Compound & Space group & System & Method & Remark & Work function [eV] \\
\hline
HfPdNi & I4mm & (110) surface, 9.3 Å slab & v2-sregTM & - & 4.35 \\
Sc₄C₂SbTe & P6̄m2 & (112̄0) surface, 8.6 Å slab & TM & - & 3.85 \\
InTe & - & neutral V_In in a sheet, cell size N_atoms = 36 & PBEsol & - & 5.27 \\
Sc₂HfIn₃ & P4/mmm & (110) surface, 8.9 Å slab & r2SCAN+rVV10 & - & 3.86 \\
GdTe₃ & - & Se_Te (6-fold site) in a sheet, site fraction 1/24 & HISS & doubtful & 5.03 \\
URh2Ge2 & P4/nmm & (100) surface, 8.3 Å film & rev-vdW-DF2 & not the ground state & 4.48 \\
NbRuP & Pnma & (010) surface, 3.7 Å slab & TM & - & 4.48 \\
CoCu₇ & P2₁/m & (010) surface, 3.7 Å slab & HSE06 & doubtful & 4.17 \\
ZrCd₃ & Pm3̄m & (111) surface, 10.0 Å slab & r²SCAN & - & 3.96 \\
HfTiNbSn & - & (110)-oriented film, about 12 Å thick, with indium in place of the outermost tin & PBEsol & - & 4.48 \\
TaNb₂Ru₅ & Pbam & (100) surface, 13.5 Å slab & HISS & - & 4.12 \\
Ru2Ni2Cu & I4/mmm & (110) surface, 5.5 Å film & r²SCAN & - & 4.82 \\
IrPdSi₂ & P2₁/m & (010) surface, 10.5 Å slab & r2SCAN+SOC & - & 4.78 \\
Pt₃In & P6₃/mmc & (0001) surface, 11.5 Å slab & WC & - & 5.23 \\
Ti₃MoAl₂ & P3̄m1 & (112̄0) surface, 8.9 Å slab & v2-sregTM & - & 4.64 \\
Nb2Si & I4/mcm & (100) surface, 6.1 Å film & PBEsol & - & 3.82 \\
AgCu2 & - & (11-20) film, about 8 Å thick ({211} on the underlying cubic axes), with Al for the outermost Ag & PBEsol & doubtful & 4.49 \\
Y₃Ag₃Si₂Ge & P6̄2m & (101̄0) surface, 6.0 Å slab & HSE06 & - & 2.99 \\
AgGa₄Al₃ & C2/m & (010) surface, 5.8 Å slab & HSE12s & doubtful: the cells may differ in a second way, such as a distortion that only some of them made, so their differences needn't come from the stated change & 4.29 \\
Sr₂CuO₂ClBr & I4mm & (100) surface, 7.9 Å slab & PBEsol & - & 5.24 \\
Ti₆SnSb₂ & P6̄2m & (101̄0) surface, 6.2 Å slab & PBEsol & - & 4.09 \\
TaVB3 & Cmcm & (001) surface, 9.1 Å film & optB88-vdW & - & 4.90 \\
CaNiSb₂ & P4/nmm & (100) surface, 8.6 Å slab & HISS & doubtful & 4.15 \\
BaAgCuSb₂ & P4/nmm & (100) surface, 4.7 Å slab & optB88-vdW & - & 3.76 \\
TiNbV & P4/nmm & (110) surface, 4.5 Å film & r2SCAN+rVV10 & - & 4.50 \\
Mg₂Pd & I4/mcm & (100) surface, 12.6 Å slab & LDA & - & 3.56 \\
Zr₃RuO & - & (110)-oriented film, about 9 Å thick, orientation given in the ordered crystal's axes, with hafnium in place of the outermost zirconium & HSE06 & doubtful: this k-mesh is coarse for a metal & 3.47 \\
Zr₂TaSnSe₈ & - & 2D sheet & r2SCAN+SOC & - & 5.48 \\
CrIr₂Rh & I4̄m2 & (100) surface, 3.8 Å slab & r²SCAN & doubtful & 4.70 \\
Mg₂Sn₅ & P4/mbm & (100) surface, 15.6 Å slab & WC & - & 3.90 \\
RuNi2Cu2 & R-3m & (0001) surface, 10.2 Å film & r²SCAN & - & 4.60 \\
Cu₃In & I4/mmm & (100) surface, 3.8 Å slab & HSE06 & - & 4.17 \\